DFT results

compound	symmetry	case	theory	remark	E_bind (> 0 attractive, < 0 repulsive) [eV]
Mo	Im-3m	Ru_Mo–Cl_Mo defect pair, 108 sites, pair separation 4.76 Å, site-to-site distance 4.46 Å, zero shared host neighbours	RPBE on rescaled r²SCAN geometries	the same calculation in r2SCAN missed its lab check on indium's pairs in Cu and Ag	0.030